Calculated properties

In4Ti3Hf [Pmma]; DFT-r2SCAN; average volume of hafnium atoms by Bader partitioning: 18.5 Å3; average volume of titanium atoms by Bader partitioning: 14.2 Å3; average volume of indium atoms by Bader partitioning: 24.5 Å3
YAlSe3 [Pm]; r2SCAN+rVV10; average volume of yttrium atoms by Bader partitioning: 15.3 Å3; average volume of aluminum atoms by Bader partitioning: 6.1 Å3; average volume of selenium atoms by Bader partitioning: 38.4 Å3
AlZr2Hf [P4/mmm]; DFT-r2SCAN; average volume of hafnium atoms by Bader partitioning: 21.1 Å3; average volume of zirconium atoms by Bader partitioning: 19.1 Å3; average volume of aluminum atoms by Bader partitioning: 23.4 Å3
ScAl2 [P63/mmc]; DFT-r2SCAN; average volume of scandium atoms by Bader partitioning: 12.9 Å3; average volume of aluminum atoms by Bader partitioning: 20.5 Å3
NiSr2As3 [Fmmm]; DFT-r2SCAN; average volume of strontium atoms by Bader partitioning: 19.3 Å3; average volume of nickel atoms by Bader partitioning: 18.5 Å3; average volume of arsenic atoms by Bader partitioning: 28.7 Å3
AlGaPd6 [Cmmm]; DFT-r2SCAN; average volume of palladium atoms by Bader partitioning: 16.6 Å3; average volume of gallium atoms by Bader partitioning: 11.4 Å3; average volume of aluminum atoms by Bader partitioning: 6.3 Å3
Ir4NbY2Ge3 [P-4m2]; DFT-r2SCAN; average volume of yttrium atoms by Bader partitioning: 15.0 Å3; average volume of niobium atoms by Bader partitioning: 14.5 Å3; average volume of iridium atoms by Bader partitioning: 22.9 Å3; average volume of germanium atoms by Bader partitioning: 15.1 Å3
AlWTi3 [C2/m]; DFT-r2SCAN; average volume of titanium atoms by Bader partitioning: 12.2 Å3; average volume of tungsten atoms by Bader partitioning: 24.7 Å3; average volume of aluminum atoms by Bader partitioning: 20.8 Å3